DFT results

When Zr2CuAl (Pmmm) is calculated with DFT-LDA, the volume is 17 Å³/atom.